Au1 H2 Rb1 (space group P63/mmc) by DFT (r2SCAN) -> formation energy per atom -0.27 eV per atom
Pd4 Te3 (space group Pm-3m) by DFT (PBEsol) -> formation energy per atom -0.03 eV per atom
Cl1 P1 Zn2 (space group P-4m2) by r²SCAN+rVV10 -> formation energy per atom -0.67 eV per atom
Cl1 P1 Si1 (space group Pca21) by r²SCAN+D4 -> formation energy per atom -0.69 eV per atom